DFT results

K3WO3F3 (space group R3, No. 146), neutral K vacancy (site 2 of 3), 30-site supercell, all Δμ = 0 relative to the elemental phases by vdW-DF-C09 (remark: doubtful: it includes the strain energy of another functional's geometry) -> defect formation energy 5.57 eV
Si11C (space group P-4m2, No. 115), neutral Cu interstitial defect, 48-atom cell, Si-rich growth conditions by vdW-DF3-opt2 (remark: doubtful: it includes the strain energy of another functional's geometry) -> defect formation energy 1.62 eV
V3Mo (space group Fm-3m, No. 225), neutral Mo vacancy, 32-atom cell, V-rich growth conditions by r²SCAN -> defect formation energy 3.30 eV
Ti3Ta2NbRu6 (space group I4/mmm, No. 139), neutral Ta vacancy, 24-site supercell, all Δμ = 0 relative to the elemental phases by PET-OMat-S (machine-learned potential) -> defect formation energy 1.79 eV
Bi4As3 (space group R-3m, No. 166), neutral native As interstitial, 28-atom cell, Bi-rich growth conditions by r2SCAN+D4+SOC (remark: doubtful: it includes the strain energy of another functional's geometry) -> defect formation energy 0.62 eV
GaAlSe3, neutral Ga vacancy in a sheet, 30-atom cell, from the pure elements by r²SCAN -> defect formation energy 2.68 eV
TaMoS2Se2 (space group Pmc21, No. 26), neutral Ta-on-Mo antisite, 24-site supercell, all Δμ = 0 relative to the elemental phases by optB88-vdW (remark: doubtful: it includes the strain energy of another functional's geometry) -> defect formation energy -0.42 eV
La2Ir5B4 (space group Fmmm, No. 69), neutral Ir vacancy (site 1 of 3), 33-site supercell, all Δμ = 0 relative to the elemental phases by r²SCAN -> defect formation energy 3.75 eV
Cd2HgZn3S6 (space group Pm), neutral Hg interstitial, 24-atom cell, from the pure elements by PET-MAD-S 1.6 (machine-learned potential) -> defect formation energy 2.84 eV
TaVIr2Ge2 (space group Pm, No. 6), neutral Ir vacancy (site 6 of 8), 48-site supercell, all Δμ = 0 relative to the elemental phases by HSE06 -> defect formation energy 3.93 eV
TiAlN (space group I-4m2, No. 119), neutral Ti vacancy, 30-site supercell, all Δμ = 0 relative to the elemental phases by LDA (remark: doubtful: it includes the strain energy of another functional's geometry) -> defect formation energy 2.52 eV
ScHf3Pt12 (space group P4/mmm, No. 123), neutral Pt vacancy (site 2 of 5), 32-site supercell, all Δμ = 0 relative to the elemental phases by PBEsol -> defect formation energy 2.57 eV
SrMg2Au4Al (space group R-3m, No. 166), neutral native Al interstitial, 32-site supercell, all Δμ = 0 relative to the elemental phases by BEEF-vdW (remark: doubtful: it includes the strain energy of another functional's geometry) -> defect formation energy 0.81 eV
RhCo3Al4 (space group P4/mmm), neutral H interstitial, 32-atom cell, from the pure elements by SOGGA11 (remark: doubtful: it includes the strain energy of another functional's geometry) -> defect formation energy 0.99 eV
PbCdSnTe3 (space group P1, No. 1), neutral Pb-on-Te antisite (next to 3 Cd, 2 Pb and 1 Sn), 36-site supercell, all Δμ = 0 relative to the elemental phases by HSE06 (remark: doubtful: it includes the strain energy of another functional's geometry) -> defect formation energy 1.92 eV
MnRh3Ga2 (space group P-3m1, No. 164), neutral Ga vacancy, 36-site supercell, all Δμ = 0 relative to the elemental phases by SevenNet-l3i5 (machine-learned potential) -> defect formation energy 2.25 eV